Computed values

Formula	Space group	Case	Theory	ΔEf [eV per atom]
Sc8Ti13C19	P-3	-	DFT (r2SCAN)	-0.74
Nd3O7Ta	Cmcm	-	hybrid DFT (HSE06)	-3.42
Ag5Nb8O24	P222	-	DFT (r2SCAN)	-2.21
Bi2Ca6S9	C2/c	no spin	r2SCAN+rVV10	-1.85
CoPaSn	F-43m	-	r2SCANh	-0.39
BiCa2I	C2/c	-	DFT (r2SCAN)	-1.37
fergusonite lanthanum orthoniobate	-	-	DFT (r2SCAN)	-3.44
O3-NaO2Sc	-	-	r2SCAN+rVV10	-3.16